Relaxed structures from a DFT study of the reaction AlH(CH3)2* → Al(CH3)2* + H* on Al/Ir-terminated IrAl(110) precovered with 2.9 PF3 per nm²

They can include metastable forms and reference structures, such as a clean host or a free molecule. Learned potentials proposed many of the starting structures, and made any amorphous part.

A slab (Al32F9Ir32P3), relaxed in rev-vdW-DF2 with the first 32 atoms held:
76
Lattice="10.4141 0 0 -3.4714 9.8185 0 0 0 25" pbc="T T F"
Ir 0.868 1.227 6
Al 3.471 1.227 6
Ir 6.075 1.227 6
Al 8.678 1.227 6
Al 0 3.682 6
Ir 2.603 3.682 6
Al 5.207 3.682 6
Ir 7.81 3.682 6
Ir -0.868 6.136 6
Al 1.736 6.136 6
Ir 4.339 6.136 6
Al 6.943 6.136 6
Al -1.736 8.591 6
Ir 0.868 8.591 6
Al 3.471 8.591 6
Ir 6.075 8.591 6
Al 0 0 8.126
Ir 2.603 0 8.126
Al 5.207 0 8.126
Ir 7.81 0 8.126
Ir -0.868 2.455 8.126
Al 1.736 2.455 8.126
Ir 4.339 2.455 8.126
Al 6.943 2.455 8.126
Al -1.736 4.909 8.126
Ir 0.868 4.909 8.126
Al 3.471 4.909 8.126
Ir 6.075 4.909 8.126
Ir -2.603 7.364 8.126
Al 0 7.364 8.126
Ir 2.603 7.364 8.126
Al 5.207 7.364 8.126
Al 3.462 1.212 10.248
Ir 6.074 1.223 10.198
Ir 0.814 1.265 10.235
Ir 2.601 3.678 10.198
Ir -0.863 6.138 10.195
Al -1.725 8.604 10.248
Ir 0.923 8.552 10.235
Ir 6.076 8.595 10.196
Al 8.666 1.224 10.273
Al 0.002 3.695 10.272
Al 5.198 3.668 10.274
Ir 7.806 3.685 10.265
Al 1.739 6.122 10.273
Ir 4.346 6.132 10.265
Al 6.951 6.147 10.273
Al 3.485 8.597 10.272
Ir 2.607 0 12.256
Ir 7.812 0.004 12.281
Ir 4.316 2.417 12.272
Ir 0.874 4.909 12.281
Ir -2.581 7.392 12.269
Al 6.891 2.417 12.428
Al 3.456 4.845 12.428
Al -1.695 4.961 12.423
Al 5.245 7.417 12.423
Al 5.19 0.011 12.489
Al 1.756 2.44 12.488
Ir 9.53 2.461 12.496
Ir 6.083 4.918 12.487
Ir 2.617 7.348 12.495
Al -0.03 7.376 12.475
Al -3.447 9.793 12.475
P 6.183 5.059 14.649
P 9.521 2.339 14.663
P 2.503 7.292 14.662
F -0.148 1.144 15.386
F 8.152 2.193 15.439
F 7.588 5.007 15.379
F 2.83 5.952 15.434
F 5.668 6.368 15.378
F 1.127 7.586 15.385
F -0.276 3.505 15.521
F 3.392 8.264 15.524
F 5.438 4.009 15.553
